First-principles data

According to r2SCAN, an In atom (with a share of the trapped electrons; neighbours O at 2.12, 2.14, 2.27 and 2.38 Å; nearest metal Zn at 2.61 Å; 5.52 Å from the defect) at interstitial H (charge -1; as a hydroxyl; nearest metals In at 2.3 Å, Zn at 2.4 Å, Zn at 2.6 Å, In at 2.7 Å and Zn at 2.7 Å) in amorphous In-Zn oxide (In:Zn = 1:3) (remark: not checked against measurements; a learned potential made the glass; it may ionize in a larger cell; metals trap two of the electrons, and in HSE06 such forms are almost never as stable as charge +1; without the cell's charged background, about 0.2 eV higher per unit of positive charge; with the core hole its sign may differ) has an initial-state In 1s binding-energy shift (relative to its element's mean in the defect-free film) of 0.09 eV and an initial-state In 1s binding-energy shift (relative to the same atom without the defect) of -0.10 eV.